formula; case; method; remark; result
amorphous Ga-Zn mixed oxide with a molar Ga-to-Zn ratio of 1:1; O atom (of those within 4 Å) whose 1s level changes most at an O vacancy (charge +2); LAK with a full core hole on r²SCAN geometries; "such values missed their lab check; a learned potential made the glass; most sites include a lasting rearrangement of the glass"; "mean O K-edge absorption onset over the 5 sites bonded to 3 Ga (cross-section threshold 0.25 Mb, 1 eV broadening, calibrated to the measured ZnO peak) 532.52 eV; mean O K-edge leading-edge position at 0.25 Mb for the 5 sites with 3 Ga and 1 Zn in the first coordination shell (1 eV broadening, calibrated to the experimental ZnO peak position) 533.14 eV; mean O K-edge leading-edge position at 0.25 Mb for the 7 sites with 1 Ga and 2 Zn in the first coordination shell (1 eV broadening, calibrated to the experimental ZnO peak position) 531.76 eV; normalized first moment of the O K-edge absorption spectrum over 528–548 eV (1 eV broadening, calibrated to the measured ZnO peak, 36-site average) 538.59 eV; O K-edge XANES centroid energy (min. of 36 sites, range 528–548 eV, broadening 1 eV, calibrated to the expt. ZnO peak) 538.24 eV; spectral centre of mass of the O K-edge absorption (528 to 548 eV, 1 eV smearing, calibrated using the measured peak of ZnO, maximum among 36 sites) 538.98 eV"
amorphous In-Ga mixed oxide with a molar In-to-Ga ratio of 1:2; O atom (neighbours Ga at 1.96 Å (which has 6 O), Ga at 1.98 Å (5 O), In at 2.18 Å (6 O), In at 2.26 Å (5 O)), defect-free, melt-quenched sample 1, broadened by 1 eV, energy scale aligned to the experimental peak of ZnO; LAK with a full core hole on r²SCAN geometries; "such values missed their lab check; a learned potential made the glass"; "O K-edge XANES onset energy at σ = 0.25 Mb 532.44 eV; spectral centroid Ec of the oxygen K-edge absorption in the range 528 to 548 eV 538.81 eV; energy of the 1st of 3 peaks in the oxygen K-edge X-ray absorption spectrum 533.9 eV; absorption peak position E_peak at the O K edge (peak 2 of 3) 535.6 eV; energy of the 3rd of 3 peaks in the O K-edge XAS spectrum 540.2 eV"
amorphous In-Zn mixed oxide with a molar In-to-Zn ratio of 5:1; O atom (neighbours Zn at 1.94 Å (which has 4 O), In at 2.02 Å (6 O), In at 2.08 Å (6 O)), defect-free, melt-quenched sample 3, broadened by 1 eV, energy scale aligned to the experimental peak of ZnO; r²SCAN with a full core hole; "such values missed their lab check; a learned potential made the glass"; "O K-edge XANES onset energy at σ = 0.25 Mb 531.58 eV; spectral centroid Ec of the oxygen K-edge absorption in the range 528 to 548 eV 538.58 eV; energy of the 1st of 3 peaks in the oxygen K-edge X-ray absorption spectrum 533.1 eV; absorption peak position E_peak at the O K edge (peak 2 of 3) 538.1 eV; energy of the 3rd of 3 peaks in the O K-edge XAS spectrum 544.7 eV"
amorphous In-Zn mixed oxide with a molar In-to-Zn ratio of 1:2; O atom (neighbours Zn at 2.01 Å (which has 5 O), Zn at 2.03 Å (4 O), Zn at 2.12 Å (4 O), In at 2.13 Å (6 O)), defect-free, melt-quenched sample 7, broadened by 1 eV, energy scale aligned to the experimental peak of ZnO; LAK with a full core hole on r²SCAN geometries; "such values missed their lab check; a learned potential made the glass"; "O K-edge XANES onset energy at σ = 0.25 Mb 532.03 eV; spectral centroid Ec of the oxygen K-edge absorption in the range 528 to 548 eV 538.33 eV; energy of the 1st of 2 peaks in the oxygen K-edge X-ray absorption spectrum 534.5 eV; absorption peak position E_peak at the O K edge (peak 2 of 2) 541.5 eV"
amorphous Ga-Zn mixed oxide with a molar Ga-to-Zn ratio of 1:5; "O atom (neighbours Zn at 1.83 Å (which has 4 O), Zn at 1.90 Å (4 O), Zn at 1.90 Å (4 O); 3.15 Å from the defect) at an O vacancy (charge 0; the missing O was bonded to 4 Zn; nearest metals Zn at 1.4 Å, Zn at 1.9 Å, Zn at 1.9 Å, Ga at 3.3 Å and Zn at 3.5 Å), broadening = 1 eV, energy calibrated to expt. ZnO peak"; LAK with a full core hole on r²SCAN geometries; "such values missed their lab check; a learned potential made the glass"; "O K-edge XANES onset energy at σ = 0.25 Mb 531.65 eV; spectral centroid Ec of the oxygen K-edge absorption in the range 528 to 548 eV 538.56 eV; energy of the 1st of 3 peaks in the oxygen K-edge X-ray absorption spectrum 533.3 eV; absorption peak position E_peak at the O K edge (peak 2 of 3) 536.6 eV; energy of the 3rd of 3 peaks in the O K-edge XAS spectrum 545.9 eV"
low-density a-InGaZnO4 (ρ = 4.75 g/cm³); mean spectrum of 8 random O atoms, defect-free, melt-quenched sample 7, broadened by 1 eV, energy scale aligned to the experimental peak of ZnO; LAK with a full core hole on r²SCAN geometries; "such values missed their lab check; a learned potential made the glass"; "O K-edge XANES onset energy at σ = 0.25 Mb 531.70 eV; spectral centroid Ec of the oxygen K-edge absorption in the range 528 to 548 eV 538.61 eV; photon energy hν of the single maximum in the O K-edge photoabsorption cross-section 534.8 eV"
amorphous indium gallium zinc oxide with an atomic ratio of In:Ga:Zn = 1:2:1; O atom (neighbours Ga at 1.82 Å (which has 4 O), Ga at 1.84 Å (5 O), Ga at 2.08 Å (5 O)), defect-free, melt-quenched sample 6, broadened by 1 eV, energy scale aligned to the experimental peak of ZnO; r²SCAN with a full core hole; "such values missed their lab check; a learned potential made the glass"; "O K-edge XANES onset energy at σ = 0.25 Mb 532.63 eV; spectral centroid Ec of the oxygen K-edge absorption in the range 528 to 548 eV 538.93 eV; energy of the 1st of 3 peaks in the oxygen K-edge X-ray absorption spectrum 534.9 eV; absorption peak position E_peak at the O K edge (peak 2 of 3) 536.9 eV; energy of the 3rd of 3 peaks in the O K-edge XAS spectrum 545.6 eV"
amorphous indium gallium zinc oxide with an atomic ratio of In:Ga:Zn = 2:1:1; "O atom (neighbours In at 2.05 Å (which has 4 O), In at 2.07 Å (5 O), In at 2.12 Å (5 O); 2.22 Å from the defect) at an O vacancy (charge +2; the missing O was bonded to 2 In and 2 Ga; nearest metals In at 2.2 Å, In at 2.5 Å, Ga at 2.5 Å, Ga at 2.6 Å and In at 3.0 Å), broadening = 1 eV, energy calibrated to expt. ZnO peak"; LAK with a full core hole on r²SCAN geometries; "such values missed their lab check; a learned potential made the glass; includes a lasting rearrangement of the glass"; "O K-edge XANES onset energy at σ = 0.25 Mb 531.38 eV; spectral centroid Ec of the oxygen K-edge absorption in the range 528 to 548 eV 538.48 eV; energy of the 1st of 3 peaks in the oxygen K-edge X-ray absorption spectrum 532.8 eV; absorption peak position E_peak at the O K edge (peak 2 of 3) 538.5 eV; energy of the 3rd of 3 peaks in the O K-edge XAS spectrum 546.3 eV"
amorphous indium gallium zinc oxide with an atomic ratio of In:Ga:Zn = 4:2:3; "O atom (of a hydroxyl; neighbours In at 2.15 Å (which has 5 O), In at 2.34 Å (6 O), In at 2.52 Å (5 O); H at 0.978 Å; 0.98 Å from the defect) at interstitial H (charge +1; as a hydroxyl; nearest metals In at 2.6 Å, In at 2.7 Å, In at 2.8 Å, In at 2.9 Å and Ga at 3.1 Å), broadening = 1 eV, energy calibrated to expt. ZnO peak"; r²SCAN with a full core hole; "such values missed their lab check; a learned potential made the glass"; "O K-edge XANES onset energy at σ = 0.25 Mb 533.24 eV; spectral centroid Ec of the oxygen K-edge absorption in the range 528 to 548 eV 538.99 eV; energy of the 1st of 2 peaks in the oxygen K-edge X-ray absorption spectrum 537.5 eV; absorption peak position E_peak at the O K edge (peak 2 of 2) 547.2 eV"
amorphous indium gallium zinc oxide with an atomic ratio of In:Ga:Zn = 3:1:1; "O atom (neighbours Ga at 1.88 Å (which has 5 O), Zn at 1.95 Å (4 O), In at 2.11 Å (6 O); 2.21 Å from the defect) at an O vacancy (charge +2; the missing O was bonded to 1 In and 2 Ga; nearest metals Ga at 2.1 Å, Ga at 2.2 Å, In at 2.8 Å, In at 3.4 Å and In at 3.5 Å), broadening = 1 eV, energy calibrated to expt. ZnO peak"; r²SCAN with half a core hole; "such values missed their lab check; a learned potential made the glass"; "O K-edge XANES onset energy at σ = 0.25 Mb 531.96 eV; spectral centroid Ec of the oxygen K-edge absorption in the range 528 to 548 eV 538.70 eV; energy of the 1st of 2 peaks in the oxygen K-edge X-ray absorption spectrum 533.7 eV; absorption peak position E_peak at the O K edge (peak 2 of 2) 539.5 eV"
amorphous indium gallium zinc oxide with an atomic ratio of In:Ga:Zn = 1:3:6; O atom (neighbours Ga at 1.87 Å (which has 4 O), Zn at 1.96 Å (4 O), Zn at 2.03 Å (4 O), Zn at 2.04 Å (4 O)), defect-free, melt-quenched sample 7, broadened by 1 eV, energy scale aligned to the experimental peak of ZnO; LAK with a full core hole on r²SCAN geometries; "such values missed their lab check; a learned potential made the glass"; "O K-edge XANES onset energy at σ = 0.25 Mb 532.42 eV; spectral centroid Ec of the oxygen K-edge absorption in the range 528 to 548 eV 538.86 eV; energy of the 1st of 4 peaks in the oxygen K-edge X-ray absorption spectrum 534.5 eV; absorption peak position E_peak at the O K edge (peak 2 of 4) 537.4 eV; energy of the 3rd of 4 peaks in the O K-edge XAS spectrum 544.0 eV; O K-edge XAS peak position (4th of 4 peaks) 547.4 eV"
amorphous indium gallium zinc oxide with an atomic ratio of In:Ga:Zn = 5:1:3; "O atom (of a hydroxyl; neighbours Ga at 1.87 Å (which has 4 O), In at 2.18 Å (5 O); H at 0.990 Å; 0.99 Å from the defect) at interstitial H (charge +1; as a hydroxyl; nearest metals In at 2.5 Å, Ga at 2.5 Å, Zn at 2.9 Å, In at 2.9 Å and In at 3.1 Å), broadening = 1 eV, energy calibrated to expt. ZnO peak"; LAK with a full core hole on r²SCAN geometries; "such values missed their lab check; a learned potential made the glass; includes a lasting rearrangement of the glass"; "O K-edge XANES onset energy at σ = 0.25 Mb 533.70 eV; spectral centroid Ec of the oxygen K-edge absorption in the range 528 to 548 eV 539.50 eV; energy of the 1st of 3 peaks in the oxygen K-edge X-ray absorption spectrum 537.6 eV; absorption peak position E_peak at the O K edge (peak 2 of 3) 540.2 eV; energy of the 3rd of 3 peaks in the O K-edge XAS spectrum 542.8 eV"
amorphous Ga-Zn mixed oxide with a molar Ga-to-Zn ratio of 2:1; O atom (neighbours Ga at 1.83 Å (which has 4 O), Ga at 1.84 Å (5 O), Zn at 2.02 Å (4 O)), defect-free, melt-quenched sample 4, broadened by 1 eV, energy scale aligned to the experimental peak of ZnO; LAK with a full core hole on r²SCAN geometries; "such values missed their lab check; a learned potential made the glass"; "O K-edge XANES onset energy at σ = 0.25 Mb 532.78 eV; spectral centroid Ec of the oxygen K-edge absorption in the range 528 to 548 eV 538.48 eV; photon energy hν of the single maximum in the O K-edge photoabsorption cross-section 535.0 eV"
amorphous In-Ga-Zn oxide (In:Ga:Zn = 1:4:1); "O atom (neighbours Ga at 1.86 Å (which has 4 O), Ga at 1.87 Å (4 O), Zn at 2.32 Å (5 O), In at 2.42 Å (4 O); 3.23 Å from the defect) at an O vacancy (charge 0; the missing O was bonded to 1 In and 1 Ga; nearest metals Ga at 1.6 Å, In at 1.7 Å, Ga at 2.8 Å, Zn at 3.0 Å and Ga at 3.7 Å), 1 eV broadening, energy scale calibrated to ZnO's measured peak"; LAK with a full core hole on r²SCAN geometries; "such values missed their lab check; a learned potential made the glass"; "O K-edge XANES onset energy at σ = 0.25 Mb 532.36 eV; spectral centroid Ec of the oxygen K-edge absorption in the range 528 to 548 eV 538.32 eV; energy of the 1st of 3 peaks in the oxygen K-edge X-ray absorption spectrum 534.8 eV; absorption peak position E_peak at the O K edge (peak 2 of 3) 536.5 eV; energy of the 3rd of 3 peaks in the O K-edge XAS spectrum 541.7 eV"
amorphous Ga-Zn mixed oxide with a molar Ga-to-Zn ratio of 5:1; O atom (neighbours Ga at 1.86 Å (which has 4 O), Ga at 1.90 Å (5 O), Ga at 1.99 Å (5 O)), defect-free, melt-quenched sample 5, broadened by 1 eV, energy scale aligned to the experimental peak of ZnO; r²SCAN with half a core hole; "such values missed their lab check; a learned potential made the glass"; "O K-edge XANES onset energy at σ = 0.25 Mb 533.07 eV; spectral centroid Ec of the oxygen K-edge absorption in the range 528 to 548 eV 539.18 eV; energy of the 1st of 2 peaks in the oxygen K-edge X-ray absorption spectrum 536.7 eV; absorption peak position E_peak at the O K edge (peak 2 of 2) 542.7 eV"
amorphous indium gallium zinc oxide with an atomic ratio of In:Ga:Zn = 2:3:1; "O atom (of a hydroxyl; neighbours Zn at 2.02 Å (which has 4 O), In at 2.19 Å (6 O), In at 2.25 Å (6 O); H at 1.017 Å; 1.02 Å from the defect) at interstitial H (charge +1; as a hydroxyl; nearest metals Ga at 2.5 Å, In at 2.6 Å, Zn at 2.7 Å, In at 2.8 Å and Ga at 2.8 Å), broadening = 1 eV, energy calibrated to expt. ZnO peak"; r²SCAN with a full core hole; "such values missed their lab check; a learned potential made the glass"; "O K-edge XANES onset energy at σ = 0.25 Mb 533.20 eV; spectral centroid Ec of the oxygen K-edge absorption in the range 528 to 548 eV 539.79 eV; energy of the 1st of 2 peaks in the oxygen K-edge X-ray absorption spectrum 534.5 eV; absorption peak position E_peak at the O K edge (peak 2 of 2) 539.1 eV"
amorphous In-Ga oxide (In:Ga = 2:1); O atom (neighbours In at 2.08 Å (which has 6 O), In at 2.12 Å (6 O), In at 2.19 Å (6 O)), defect-free, quenched sample 8, 1 eV broadening, energy scale calibrated to ZnO's measured peak; LAK with a full core hole on r²SCAN geometries; "such values missed their lab check; a learned potential made the glass"; "O K-edge XANES onset energy at σ = 0.25 Mb 531.18 eV; spectral centroid Ec of the oxygen K-edge absorption in the range 528 to 548 eV 538.39 eV; energy of the 1st of 3 peaks in the oxygen K-edge X-ray absorption spectrum 532.8 eV; absorption peak position E_peak at the O K edge (peak 2 of 3) 539.1 eV; energy of the 3rd of 3 peaks in the O K-edge XAS spectrum 547.4 eV"
amorphous indium gallium zinc oxide with an atomic ratio of In:Ga:Zn = 1:3:2; O atom (neighbours Ga at 1.93 Å (which has 4 O), Zn at 2.01 Å (4 O), In at 2.18 Å (6 O), In at 2.20 Å (6 O)), defect-free, melt-quenched sample 8, broadened by 1 eV, energy scale aligned to the experimental peak of ZnO; LAK with a full core hole on r²SCAN geometries; "such values missed their lab check; a learned potential made the glass"; "O K-edge XANES onset energy at σ = 0.25 Mb 532.32 eV; spectral centroid Ec of the oxygen K-edge absorption in the range 528 to 548 eV 538.48 eV; energy of the 1st of 2 peaks in the oxygen K-edge X-ray absorption spectrum 534.2 eV; absorption peak position E_peak at the O K edge (peak 2 of 2) 538.5 eV"
amorphous Ga-Zn mixed oxide with a molar Ga-to-Zn ratio of 1:2; "O atom (of a hydroxyl; neighbours Zn at 2.06 Å (which has 4 O), Zn at 2.21 Å (4 O), Zn at 2.30 Å (5 O); H at 0.973 Å; 0.97 Å from the defect) at interstitial H (charge +1; as a hydroxyl; nearest metals Zn at 2.5 Å, Zn at 2.5 Å, Zn at 2.7 Å, Zn at 2.9 Å and Zn at 3.2 Å), broadening = 1 eV, energy calibrated to expt. ZnO peak"; LAK with a full core hole on r²SCAN geometries; "such values missed their lab check; a learned potential made the glass; includes a lasting rearrangement of the glass"; "O K-edge XANES onset energy at σ = 0.25 Mb 533.17 eV; spectral centroid Ec of the oxygen K-edge absorption in the range 528 to 548 eV 538.59 eV; energy of the 1st of 2 peaks in the oxygen K-edge X-ray absorption spectrum 535.4 eV; absorption peak position E_peak at the O K edge (peak 2 of 2) 538.0 eV"
amorphous indium gallium zinc oxide with an atomic ratio of In:Ga:Zn = 1:1:2; "O atom (neighbours Zn at 1.98 Å (which has 4 O), Zn at 2.00 Å (4 O), In at 2.15 Å (5 O), In at 2.25 Å (6 O); 2.56 Å from the defect) at an O vacancy (charge 0; the missing O was bonded to 1 In and 2 Zn; nearest metals Zn at 1.6 Å, Zn at 1.6 Å, In at 2.1 Å, Zn at 2.8 Å and In at 3.0 Å), broadening = 1 eV, energy calibrated to expt. ZnO peak"; LAK with a full core hole on r²SCAN geometries; "such values missed their lab check; a learned potential made the glass"; "O K-edge XANES onset energy at σ = 0.25 Mb 531.35 eV; spectral centroid Ec of the oxygen K-edge absorption in the range 528 to 548 eV 538.38 eV; energy of the 1st of 2 peaks in the oxygen K-edge X-ray absorption spectrum 533.6 eV; absorption peak position E_peak at the O K edge (peak 2 of 2) 537.2 eV"
amorphous indium gallium zinc oxide with an atomic ratio of In:Ga:Zn = 3:2:1; mean spectrum of 8 random O atoms, defect-free, melt-quenched sample 8, broadened by 1 eV, energy scale aligned to the experimental peak of ZnO; r²SCAN with a full core hole; "such values missed their lab check; a learned potential made the glass"; "O K-edge XANES onset energy at σ = 0.25 Mb 532.11 eV; spectral centroid Ec of the oxygen K-edge absorption in the range 528 to 548 eV 538.63 eV; energy of the 1st of 2 peaks in the oxygen K-edge X-ray absorption spectrum 534.4 eV; absorption peak position E_peak at the O K edge (peak 2 of 2) 537.6 eV"
amorphous In-Zn mixed oxide with a molar In-to-Zn ratio of 1:5; O atom (neighbours Zn at 1.93 Å (which has 4 O), Zn at 1.96 Å (4 O), Zn at 2.00 Å (4 O), In at 2.15 Å (5 O)), defect-free, melt-quenched sample 3, broadened by 1 eV, energy scale aligned to the experimental peak of ZnO; LAK with a full core hole on r²SCAN geometries; "such values missed their lab check; a learned potential made the glass"; "O K-edge XANES onset energy at σ = 0.25 Mb 532.00 eV; spectral centroid Ec of the oxygen K-edge absorption in the range 528 to 548 eV 538.62 eV; energy of the 1st of 5 peaks in the oxygen K-edge X-ray absorption spectrum 533.7 eV; absorption peak position E_peak at the O K edge (peak 2 of 5) 535.6 eV; energy of the 3rd of 5 peaks in the O K-edge XAS spectrum 537.5 eV; O K-edge XAS peak position (4th of 5 peaks) 541.8 eV"
amorphous indium gallium zinc oxide with an atomic ratio of In:Ga:Zn = 10:1:1; O atom (neighbours In at 2.07 Å (which has 5 O), In at 2.12 Å (5 O), In at 2.18 Å (6 O), In at 2.22 Å (6 O)), defect-free, melt-quenched sample 6, broadened by 1 eV, energy scale aligned to the experimental peak of ZnO; LAK with a full core hole on r²SCAN geometries; "such values missed their lab check; a learned potential made the glass"; "O K-edge XANES onset energy at σ = 0.25 Mb 531.91 eV; spectral centroid Ec of the oxygen K-edge absorption in the range 528 to 548 eV 538.48 eV; energy of the 1st of 3 peaks in the oxygen K-edge X-ray absorption spectrum 533.5 eV; absorption peak position E_peak at the O K edge (peak 2 of 3) 536.4 eV; energy of the 3rd of 3 peaks in the O K-edge XAS spectrum 539.3 eV"
amorphous In-Ga mixed oxide with a molar In-to-Ga ratio of 1:1; "O atom (of a hydroxyl; neighbours Ga at 1.87 Å (which has 4 O), In at 2.16 Å (5 O); H at 0.996 Å; 1.0 Å from the defect) at interstitial H (charge +1; as a hydroxyl; nearest metals Ga at 2.3 Å, Ga at 2.5 Å, In at 2.7 Å, In at 2.8 Å and Ga at 3.3 Å), broadening = 1 eV, energy calibrated to expt. ZnO peak"; LAK with a full core hole on r²SCAN geometries; "such values missed their lab check; a learned potential made the glass; includes a lasting rearrangement of the glass"; "O K-edge XANES onset energy at σ = 0.25 Mb 533.52 eV; spectral centroid Ec of the oxygen K-edge absorption in the range 528 to 548 eV 539.65 eV; energy of the 1st of 3 peaks in the oxygen K-edge X-ray absorption spectrum 536.2 eV; absorption peak position E_peak at the O K edge (peak 2 of 3) 539.9 eV; energy of the 3rd of 3 peaks in the O K-edge XAS spectrum 544.9 eV"